Simulation summary

compound, system, functional, remark, result
a Ge vacancy near the interface of SiO2 on relaxed Si0.75Ge0.25(001), "7.9 Å into the Si0.75Ge0.25 from interface 1, at a site bonded to 1 Ge + 3 Si", HSE06, one site in one model; this method missed its lab check, (0/-1) charge transition level above the VBM of amorphous SiO₂ 4.55 eV; trap level (0/-1) below E_C of a-SiO₂ 2.92 eV
O vacancy near the SiO₂/polar-GaN interfaces, "GaN(0001̄)/a-SiO₂, N face, interface 2, 2.7 Å into a-SiO₂, site coordinated by 2 Si", HSE06, one site in one model; one charge is only metastable; not converged with the cell's size; this method missed its lab check, (+2/0) charge transition level above the VBM of amorphous SiO₂ 4.27 eV; trap level (+2/0) below E_C of a-SiO₂ 3.20 eV
"C vacancy close to the SiO₂/4H-SiC interface, SiO₂ covering both polar faces of the 4H-SiC", "3.1 Å into 4H-SiC from interface 2 (C face, (0001̄), 4H-SiC/SiO₂), site bonded to 4 Si", HSE06, one site in one model; the carrier is trapped on other atoms nearby; this method missed its lab check, (0/-1) charge transition level above the VBM of amorphous SiO₂ 4.96 eV; trap level (0/-1) below E_C of a-SiO₂ 2.52 eV
silicon monovacancy near the interface of SiO₂ with the (110) face of silicon, "Si side of interface 1, 4.7 Å in, site bound to 4 Si", HSE06, one site in one model; one charge is only metastable; a nearby site is lower; a lower state of another sort isn't counted; this method missed its lab check, (+1/0) charge transition level above the VBM of amorphous SiO₂ 3.37 eV; trap level (+1/0) below E_C of a-SiO₂ 4.10 eV
Hf atom in an interstitial position near the boundary between monoclinic HfO₂(001) and amorphous SiO₂, "distance to interface 2 = 1.1 Å, in a-SiO₂, CN(O) = 5 at q = +4, CN(O) = 6 at q = -2", HSE06, one site in one model; includes a wider rearrangement of the stack; the defect moves or rebonds away from this site; this method missed its lab check, (0/-2) charge transition level above the VBM of amorphous SiO₂ 6.24 eV; trap level (0/-2) below E_C of a-SiO₂ 1.23 eV